Relaxed structures from a DFT study of Al on Zn's site at the threading mixed (a+c) dislocation in ZnO (P63mc)

They can include metastable forms and reference structures, such as a clean host or a free molecule. Learned potentials proposed many of the starting structures, and made any amorphous part.

The defect in the dipole's cell (AlO336Zn335, charge +1), relaxed in r2SCAN:
672
Lattice="19.4025 -19.5811 2.2742 19.1206 19.5811 -3.3933 0 0 10.4225" pbc="T T T"
O 21.896 9.296 -1.963
O 17.089 12.112 -2.01
O 23.549 12.124 -1.992
O 20.339 12.105 -1.929
O 15.58 15.002 -1.943
Zn 28.358 7.496 -1.758
O 18.879 14.918 -1.816
O 22.124 14.927 -1.818
Zn 13.814 10.279 -1.662
Zn 26.726 10.255 -1.613
O 17.63 17.722 -1.581
O 20.855 17.713 -1.599
Zn 15.453 13.071 -1.456
Zn 26.901 4.732 -1.357
Zn 25.16 7.481 -1.424
Zn 17.019 10.21 -1.427
Zn 23.515 10.258 -1.39
Zn 25.178 13.061 -1.408
Zn 18.696 7.416 -1.315
Zn 21.955 7.452 -1.283
Zn 20.278 10.225 -1.331
Zn 18.709 13.012 -1.298
Zn 21.957 13.038 -1.284
Zn 17.242 15.812 -1.168
Zn 20.523 4.661 -1.108
Zn 23.749 4.675 -1.144
Zn 20.51 15.819 -1.122
Zn 28.898 2.086 -0.996
Zn 35.758 0.887 -0.923
Zn 32.562 1.26 -0.897
Zn 25.765 1.906 -0.899
Zn 19.263 18.61 -0.876
Zn 19.365 1.899 -0.829
Zn 22.569 1.895 -0.834
Zn 30.657 -0.527 -0.737
O 32.906 4.751 -0.641
Zn 24.535 -0.897 -0.517
Zn 27.704 -0.851 -0.528
O 8.449 1.94 -0.522
O 11.653 1.885 -0.542
Zn 34.6 3.739 -0.392
O 7.217 4.703 -0.291
Zn 26.576 -3.675 -0.165
Zn 13.012 0.559 -0.229
O 31.697 -4.413 -0.12
O 10.552 4.623 -0.132
O 9.029 7.475 -0.088
Zn 29.869 -3.577 0.03
Zn 3.647 0.912 0.031
Zn 6.846 0.93 0.006
Zn 10.028 0.877 -0.01
Zn 17.031 -3.745 0.143
O 29.89 4.764 0.052
O 10.695 10.319 0.056
Zn 28.376 -6.446 0.158
Zn 5.584 3.73 0.243
O 12.308 7.386 0.164
O 28.268 7.529 0.207
Zn 8.834 3.711 0.301
O 13.96 4.403 0.346
O 13.867 10.309 0.335
Zn 7.363 6.537 0.431
O 26.66 10.296 0.355
Zn 31.614 -6.343 0.474
Zn 12.128 3.57 0.508
Zn 31.585 3.997 0.485
O 15.473 7.363 0.481
O 25.123 7.483 0.545
O 15.497 13.123 0.535
O 12.342 -4.728 0.632
O 26.867 4.702 0.61
Zn 10.596 6.464 0.599
Zn 29.94 6.639 0.634
O 17.052 10.237 0.561
O 20.278 10.243 0.649
O 23.481 10.283 0.583
O 25.117 13.116 0.566
Zn 15.579 -6.574 0.682
O 33.804 -1.728 0.665
O 18.721 7.407 0.672
O 21.952 7.444 0.694
O 18.714 13.055 0.685
O 21.926 13.082 0.693
O 10.739 -7.492 0.799
O 17.256 4.549 0.77
O 23.755 4.642 0.831
Zn 12.231 9.275 0.793
Zn 28.33 9.388 0.817
O 17.254 15.879 0.822
Zn 33.314 -3.657 0.894
O 20.541 4.62 0.877
Zn 13.827 6.322 0.932
O 20.481 15.88 0.862
Zn 14.045 -3.924 1.038
O 28.99 1.967 0.967
Zn 13.794 12.194 0.967
O 35.742 0.979 1.061
O 32.579 1.331 1.055
O 22.601 1.843 1.15
O 25.812 1.85 1.084
Zn 26.773 6.597 1.09
Zn 15.398 9.262 1.07
Zn 25.12 9.353 1.129
O 19.214 18.68 1.104
O 7.586 -7.468 1.184
Zn 12.42 -6.588 1.217
O 9.292 -4.688 1.205
O 30.624 -0.567 1.209
O 16.174 1.717 1.176
O 19.387 1.827 1.158
Zn 28.491 3.838 1.182
Zn 17.077 6.469 1.249
Zn 18.653 9.297 1.248
Zn 17.061 12.103 1.21
Zn 23.56 12.131 1.246
Zn 15.586 3.622 1.349
Zn 23.58 6.537 1.323
Zn 21.906 9.324 1.271
Zn 20.331 12.101 1.301
Zn 15.552 14.95 1.26
Zn 10.816 -9.338 1.405
O 27.719 -0.921 1.441
Zn 35.472 -0.949 1.448
Zn 20.346 6.522 1.371
Zn 18.869 14.88 1.406
Zn 22.114 14.905 1.414
O 6.192 -4.636 1.466
O 11.327 -1.948 1.507
O 14.925 -1.38 1.546
O 21.354 -0.964 1.491
O 24.563 -0.957 1.464
Zn 18.905 3.722 1.548
Zn 25.371 3.736 1.482
O 8.159 -1.824 1.65
O 18.129 -1.024 1.552
Zn 32.497 -0.659 1.614
Zn 22.166 3.732 1.577
O 34.527 3.858 1.562
Zn 17.632 17.648 1.634
Zn 20.84 17.673 1.629
Zn 9.246 -6.572 1.7
O 4.951 -1.835 1.748
O 12.97 0.588 1.727
Zn 10.943 -3.836 1.756
O 23.362 -3.752 1.78
O 26.63 -3.745 1.827
Zn 27.459 1.002 1.799
Zn 30.705 1.494 1.825
O 20.141 -3.76 1.857
Zn 17.829 0.903 1.919
Zn 21.005 0.944 1.892
Zn 24.221 0.949 1.861
Zn 34.228 1.951 1.876
O 20.126 -14.897 2.048
O 23.348 -14.888 1.96
O 21.907 -6.548 2.03
O 25.151 -6.537 2.004
O 29.961 -3.653 2.032
O 3.664 0.955 2.012
O 6.872 0.981 1.986
O 10.046 0.952 1.963
O 21.895 -12.12 2.116
O 25.144 -12.1 2.082
O 23.569 -9.328 2.098
O 26.833 -9.303 2.141
O 28.423 -6.476 2.145
O 16.969 -3.884 2.103
Zn 7.817 -3.714 2.082
Zn 14.855 0.631 2.096
O 20.339 -9.346 2.21
O 18.695 -6.593 2.225
Zn 4.621 -3.723 2.228
Zn 22.969 -1.854 2.206
Zn 26.166 -1.845 2.209
Zn 29.381 -1.74 2.151
O 5.606 3.776 2.227
O 16.963 -14.846 2.266
O 18.685 -12.101 2.295
Zn 19.772 -1.859 2.267
Zn 13.047 -1.451 2.329
Zn 9.821 -0.973 2.337
O 31.395 3.671 2.33
O 8.876 3.779 2.291
Zn 19.846 -18.704 2.361
Zn 16.588 -1.973 2.365
Zn 6.579 -0.923 2.424
O 7.385 6.576 2.414
O 17.115 -9.333 2.488
O 31.677 -6.323 2.478
Zn 21.772 -4.647 2.521
Zn 24.99 -4.632 2.494
Zn 3.353 -0.942 2.479
O 12.211 3.674 2.512
Zn 21.764 -15.883 2.553
O 15.485 -12.082 2.641
O 15.489 -6.548 2.647
Zn 28.282 -4.554 2.623
Zn 33.068 4.668 2.611
O 10.638 6.503 2.586
O 29.857 6.536 2.602
Zn 18.582 -15.906 2.688
Zn 23.534 -13.06 2.679
Zn 25.2 -10.238 2.731
Zn 23.539 -7.445 2.673
Zn 26.778 -7.411 2.715
Zn 18.635 -4.692 2.703
Zn 11.731 1.74 2.677
Zn 2.071 1.848 2.743
Zn 5.277 1.879 2.703
Zn 8.489 1.872 2.709
Zn 20.324 -13.079 2.783
Zn 21.982 -10.268 2.773
Zn 28.439 -10.232 2.834
Zn 20.352 -7.473 2.792
O 12.276 9.284 2.789
O 28.258 9.323 2.784
O 13.918 -9.309 2.91
Zn 30.027 -7.362 2.918
O 13.847 -3.67 2.893
O 33.395 -3.553 2.909
Zn 7.236 4.672 2.933
O 13.882 6.324 2.935
Zn 17.154 -13.047 3.042
Zn 18.782 -10.258 2.967
O 13.852 12.204 2.967
O 12.313 -12.053 3.121
Zn 17.167 -7.466 3.088
Zn 31.58 -4.411 3.059
Zn 10.534 4.578 3.079
O 26.703 6.512 3.06
Zn 9.005 7.467 3.131
O 15.439 9.251 3.066
O 25.079 9.312 3.099
O 12.33 -6.508 3.186
Zn 15.506 -4.658 3.192
O 28.367 3.687 3.155
O 17.112 6.432 3.239
O 18.667 9.285 3.233
O 21.894 9.299 3.248
O 17.08 12.128 3.203
O 23.548 12.126 3.219
Zn 15.596 -10.239 3.32
Zn 30.032 4.713 3.278
O 23.541 6.478 3.298
Zn 10.651 10.32 3.27
O 20.336 12.109 3.282
O 15.555 15.051 3.268
O 10.732 -9.283 3.372
O 35.426 -0.884 3.438
O 15.651 3.545 3.356
O 20.342 6.479 3.352
Zn 12.243 7.372 3.372
Zn 28.353 7.495 3.448
O 18.873 14.923 3.396
O 22.122 14.928 3.393
Zn 13.994 -12.986 3.487
O 25.3 3.647 3.458
O 18.913 3.656 3.539
Zn 13.845 4.4 3.526
Zn 13.814 10.288 3.549
Zn 14.004 -7.462 3.554
O 32.434 -0.605 3.566
O 22.133 3.66 3.559
Zn 26.725 10.256 3.597
O 17.612 17.725 3.623
O 20.849 17.713 3.612
O 9.16 -6.501 3.668
O 10.802 -3.702 3.72
Zn 15.413 7.353 3.692
Zn 15.446 13.099 3.748
Zn 12.409 -10.208 3.777
O 24.16 0.866 3.845
O 27.385 0.907 3.793
O 30.624 1.31 3.806
Zn 25.156 7.484 3.788
Zn 17.015 10.221 3.782
Zn 23.513 10.26 3.821
Zn 25.178 13.061 3.803
Zn 12.508 -4.672 3.881
Zn 33.798 -1.874 3.946
O 17.79 0.832 3.896
O 20.963 0.867 3.873
O 34.192 2.074 3.865
Zn 26.887 4.739 3.858
Zn 18.693 7.421 3.896
Zn 21.952 7.455 3.929
Zn 20.276 10.228 3.88
Zn 18.707 13.016 3.914
Zn 21.956 13.039 3.927
Zn 10.837 -7.445 4.045
Zn 17.216 4.602 3.978
Zn 17.24 15.816 4.05
O 7.726 -3.634 4.055
O 29.281 -1.89 4.139
O 14.776 0.578 4.056
Zn 20.52 4.664 4.103
Zn 23.742 4.678 4.067
Zn 20.509 15.819 4.09
O 4.562 -3.659 4.205
O 19.724 -1.932 4.245
O 22.926 -1.923 4.186
O 26.129 -1.92 4.191
Zn 28.9 2.091 4.206
O 19.848 -18.649 4.343
O 16.591 -2.099 4.342
O 12.963 -1.322 4.293
O 9.73 -0.882 4.324
Zn 35.745 0.888 4.261
Zn 32.526 1.264 4.301
Zn 25.762 1.912 4.313
Zn 19.257 18.609 4.333
Zn 7.628 -7.451 4.429
O 6.503 -0.848 4.405
Zn 30.647 -0.594 4.434
Zn 16.157 1.851 4.385
Zn 19.364 1.901 4.383
Zn 22.566 1.899 4.377
O 21.768 -15.84 4.532
Zn 9.326 -4.714 4.452
O 21.715 -4.691 4.497
O 24.966 -4.672 4.478
O 3.294 -0.877 4.46
O 28.297 -4.601 4.621
O 32.966 4.836 4.557
O 18.562 -15.847 4.663
O 23.533 -13.026 4.657
O 21.955 -10.253 4.747
O 25.203 -10.221 4.712
O 23.516 -7.454 4.651
O 26.792 -7.417 4.701
O 18.54 -4.753 4.67
Zn 6.19 -4.654 4.706
Zn 11.249 -2.071 4.748
Zn 21.331 -0.893 4.719
Zn 24.525 -0.892 4.696
Zn 27.691 -0.845 4.683
O 2.012 1.903 4.721
O 5.228 1.934 4.683
O 8.449 1.938 4.689
O 11.653 1.884 4.67
O 20.299 -13.045 4.757
O 28.47 -10.214 4.823
O 20.291 -7.487 4.761
Zn 14.895 -1.299 4.778
Zn 18.112 -0.913 4.774
Zn 34.611 3.764 4.799
O 18.726 -10.251 4.936
O 30.085 -7.36 4.919
Zn 8.123 -1.875 4.88
O 7.217 4.701 4.92
O 17.098 -13.009 5.007
Zn 23.338 -3.69 5.005
Zn 26.582 -3.679 5.039
Zn 4.926 -1.871 4.979
Zn 13.012 0.558 4.984
Zn 18.283 -17.745 5.117
O 17.074 -7.503 5.055
O 15.348 -4.768 5.147
O 31.691 -4.395 5.089
Zn 20.142 -3.679 5.089
O 10.552 4.621 5.079
O 9.029 7.471 5.123
Zn 23.393 -14.918 5.193
Zn 25.132 -6.491 5.235
Zn 3.645 0.911 5.242
Zn 6.846 0.929 5.218
Zn 10.028 0.875 5.202
O 29.834 4.813 5.25
Zn 20.201 -14.934 5.287
Zn 25.154 -12.103 5.311
O 15.511 -10.261 5.284
Zn 23.579 -9.302 5.332
Zn 21.914 -6.494 5.265
Zn 29.866 -3.552 5.255
O 10.694 10.31 5.266
O 13.893 -13.036 5.449
Zn 21.937 -12.122 5.354
Zn 26.815 -9.285 5.365
Zn 28.379 -6.443 5.366
Zn 17.032 -3.744 5.353
O 12.308 7.382 5.375
O 28.246 7.55 5.415
Zn 17.085 -14.892 5.517
Zn 18.763 -12.11 5.54
Zn 20.381 -9.319 5.451
O 13.895 -7.513 5.518
Zn 18.737 -6.533 5.468
Zn 5.585 3.728 5.454
Zn 8.834 3.71 5.512
O 13.868 10.303 5.544
Zn 31.581 4.218 5.635
O 13.96 4.402 5.557
Zn 7.363 6.535 5.643
O 26.652 10.304 5.566
O 12.318 -10.264 5.743
Zn 17.189 -9.334 5.731
Zn 31.61 -6.332 5.683
Zn 12.128 3.568 5.719
O 15.474 7.36 5.691
O 15.499 13.118 5.737
O 12.34 -4.73 5.843
O 26.857 4.702 5.827
Zn 10.596 6.462 5.81
Zn 29.919 6.685 5.845
O 25.118 7.484 5.757
O 17.052 10.235 5.771
O 23.478 10.284 5.795
O 25.113 13.119 5.777
Zn 15.584 -12.116 5.877
Zn 15.58 -6.576 5.893
O 18.721 7.407 5.882
O 21.951 7.444 5.905
O 20.277 10.244 5.86
O 18.713 13.057 5.896
O 21.925 13.083 5.904
O 10.738 -7.492 6.01
O 33.681 -1.599 6.034
O 17.256 4.548 5.981
O 23.753 4.64 6.043
Zn 12.232 9.272 6.004
Zn 28.323 9.405 6.031
O 17.25 15.884 6.037
Zn 33.281 -3.629 6.113
O 20.541 4.62 6.088
Zn 13.827 6.321 6.143
O 20.481 15.881 6.073
Zn 14.007 -9.348 6.155
Zn 14.044 -3.93 6.247
O 35.759 0.985 6.244
O 29.033 1.96 6.187
Zn 13.798 12.186 6.176
O 25.833 1.846 6.299
Zn 26.767 6.598 6.304
Zn 15.399 9.26 6.281
Zn 25.117 9.354 6.34
O 19.219 18.68 6.312
Zn 12.419 -12.1 6.368
O 7.586 -7.468 6.395
Zn 12.419 -6.59 6.428
O 9.292 -4.688 6.416
O 30.803 -0.948 6.35
O 32.581 1.129 6.355
O 16.175 1.717 6.387
O 19.391 1.828 6.37
O 22.609 1.842 6.362
Zn 28.482 3.84 6.387
Zn 17.061 12.101 6.42
Zn 17.078 6.468 6.46
Zn 23.577 6.535 6.535
Zn 18.653 9.296 6.459
Zn 21.905 9.324 6.483
Zn 20.33 12.101 6.512
Zn 23.559 12.132 6.457
Zn 15.555 14.938 6.477
Zn 10.813 -9.339 6.614
Zn 15.587 3.622 6.561
Zn 20.345 6.521 6.582
Zn 18.867 14.882 6.619
Zn 22.113 14.906 6.626
O 6.191 -4.636 6.678
O 11.328 -1.948 6.719
O 21.361 -0.962 6.703
O 24.579 -0.956 6.678
O 27.773 -0.926 6.663
Zn 35.489 -0.926 6.664
Zn 25.366 3.731 6.694
O 14.927 -1.376 6.758
O 18.133 -1.022 6.763
Al 32.417 -0.601 6.842
Zn 18.905 3.722 6.76
Zn 22.164 3.731 6.789
O 34.511 3.837 6.756
Zn 20.842 17.673 6.84
Zn 9.245 -6.572 6.911
O 8.158 -1.824 6.861
O 12.97 0.587 6.939
Zn 17.636 17.652 6.856
Zn 10.942 -3.836 6.967
O 23.363 -3.749 6.99
O 26.629 -3.746 7.033
O 4.949 -1.835 6.96
Zn 27.487 0.999 7.011
O 18.211 -17.678 7.093
O 20.144 -3.757 7.067
Zn 17.832 0.904 7.13
Zn 21.01 0.945 7.103
Zn 24.232 0.951 7.071
Zn 30.768 1.798 7.068
Zn 34.262 1.935 7.068
O 23.349 -14.889 7.171
O 21.908 -6.545 7.241
O 25.15 -6.536 7.217
O 3.664 0.954 7.223
O 6.872 0.98 7.197
O 10.046 0.952 7.174
O 20.131 -14.898 7.259
O 21.899 -12.119 7.327
O 25.144 -12.104 7.292
O 23.57 -9.328 7.309
O 16.971 -3.881 7.314
Zn 7.817 -3.714 7.293
O 29.943 -3.719 7.265
Zn 14.856 0.633 7.307
O 20.344 -9.342 7.421
O 26.83 -9.312 7.35
O 18.7 -6.586 7.434
O 28.414 -6.502 7.354
Zn 4.621 -3.724 7.439
Zn 22.979 -1.85 7.417
Zn 26.188 -1.842 7.41
Zn 29.392 -1.8 7.391
O 31.4 3.708 7.447
O 5.605 3.776 7.439
O 16.985 -14.834 7.482
O 18.697 -12.094 7.507
Zn 19.777 -1.856 7.478
Zn 13.05 -1.454 7.54
Zn 9.822 -0.974 7.547
O 8.875 3.778 7.502
Zn 19.841 -18.702 7.571
Zn 16.59 -1.97 7.576
Zn 6.578 -0.923 7.635
O 7.383 6.576 7.626
O 17.128 -9.318 7.697
O 31.678 -6.343 7.685
Zn 21.773 -4.644 7.732
Zn 24.989 -4.63 7.705
Zn 3.35 -0.943 7.69
O 12.21 3.674 7.723
Zn 21.767 -15.885 7.764
O 15.514 -12.049 7.842
Zn 28.259 -4.589 7.836
Zn 33.099 4.656 7.842
O 10.637 6.502 7.798
O 29.863 6.537 7.81
Zn 18.589 -15.91 7.901
Zn 23.535 -13.063 7.891
Zn 25.198 -10.243 7.944
Zn 23.538 -7.445 7.885
Zn 26.768 -7.424 7.928
O 15.492 -6.542 7.858
Zn 18.637 -4.686 7.914
Zn 11.731 1.739 7.888
Zn 5.277 1.878 7.915
Zn 8.488 1.871 7.92
Zn 20.328 -13.08 7.994
Zn 21.984 -10.268 7.985
Zn 28.437 -10.236 8.045
Zn 20.354 -7.469 8.004
Zn 2.072 1.846 7.954
O 12.274 9.281 8
O 28.26 9.323 7.997
O 13.922 -9.301 8.121
Zn 30.025 -7.372 8.129
O 13.846 -3.667 8.1
O 33.39 -3.58 8.107
Zn 7.235 4.672 8.145
O 13.882 6.322 8.147
Zn 18.788 -10.252 8.179
O 13.853 12.192 8.178
Zn 17.165 -13.035 8.253
O 12.316 -12.042 8.338
Zn 17.172 -7.454 8.3
Zn 31.574 -4.439 8.277
Zn 10.534 4.577 8.29
O 26.71 6.509 8.273
Zn 9.004 7.466 8.342
O 15.441 9.246 8.277
O 25.082 9.31 8.311
O 12.329 -6.504 8.397
Zn 15.507 -4.651 8.403
O 28.397 3.69 8.359
O 18.671 9.279 8.444
Zn 15.609 -10.213 8.533
Zn 30.05 4.733 8.514
O 17.113 6.43 8.451
O 23.545 6.475 8.51
Zn 10.65 10.317 8.481
O 10.728 -9.277 8.582
O 35.452 -0.863 8.635
O 32.445 -0.616 8.622
O 15.651 3.545 8.568
O 20.345 6.476 8.563
Zn 12.242 7.37 8.584
Zn 14.028 -12.914 8.708
O 25.311 3.644 8.669
Zn 13.845 4.398 8.737
Zn 14.006 -7.453 8.765
O 18.915 3.655 8.75
O 22.138 3.658 8.771
O 9.158 -6.499 8.879
O 10.802 -3.701 8.932
Zn 15.413 7.349 8.904
Zn 12.409 -10.191 8.985
O 27.392 0.901 8.997
O 30.651 1.338 8.973
O 34.222 2.065 9.036
Zn 12.51 -4.668 9.093
Zn 33.831 -1.895 9.11
O 17.791 0.831 9.107
O 20.964 0.865 9.084
O 24.163 0.863 9.054
Zn 17.217 4.6 9.19
Zn 10.836 -7.438 9.257
O 7.725 -3.632 9.266
O 14.776 0.578 9.268
O 4.561 -3.657 9.416
O 22.931 -1.923 9.397
O 26.143 -1.92 9.391
O 29.342 -1.875 9.376
O 19.725 -1.933 9.456
O 12.963 -1.321 9.504
O 9.729 -0.881 9.535
O 19.849 -18.65 9.553
Zn 7.625 -7.445 9.641
O 16.591 -2.099 9.553
O 6.503 -0.847 9.616
Zn 16.157 1.851 9.596
O 21.766 -15.84 9.744
Zn 9.325 -4.712 9.664
O 21.714 -4.692 9.708
O 24.965 -4.67 9.689
O 3.295 -0.875 9.67
O 28.288 -4.603 9.835
O 18.56 -15.848 9.877
O 23.531 -13.027 9.869
O 25.201 -10.222 9.924
O 23.514 -7.454 9.862
O 26.79 -7.419 9.915
O 18.538 -4.754 9.881
Zn 6.189 -4.652 9.918
Zn 21.334 -0.894 9.929
O 2.014 1.905 9.932
O 5.229 1.936 9.894
O 20.295 -13.046 9.969
O 21.953 -10.254 9.959
O 28.468 -10.215 10.034
O 20.289 -7.489 9.973
Zn 11.248 -2.069 9.959
Zn 14.895 -1.298 9.989
Zn 18.113 -0.914 9.985
O 18.722 -10.256 10.148
O 30.083 -7.362 10.131
Zn 8.123 -1.874 10.091
O 17.089 -13.019 10.22
Zn 23.336 -3.69 10.218
Zn 4.927 -1.87 10.19
Zn 18.291 -17.746 10.333
O 17.071 -7.506 10.267
Zn 20.14 -3.68 10.301
Zn 23.392 -14.919 10.405
Zn 25.13 -6.49 10.446
O 15.346 -4.766 10.358
Zn 20.199 -14.935 10.499
Zn 25.153 -12.104 10.523
O 15.508 -10.269 10.498
Zn 23.577 -9.302 10.544
Zn 21.912 -6.495 10.477
Zn 21.934 -12.123 10.565
Zn 26.813 -9.287 10.579
Zn 17.074 -14.904 10.725
O 13.893 -13.052 10.667
Zn 20.377 -9.321 10.663
O 13.895 -7.513 10.729
Zn 18.735 -6.535 10.681
Zn 18.757 -12.116 10.751
O 12.319 -10.262 10.95
Zn 17.186 -9.337 10.945
Zn 15.585 -12.12 11.102
Zn 14.007 -9.346 11.368
Zn 12.424 -12.095 11.58
O 18.218 -17.679 12.309
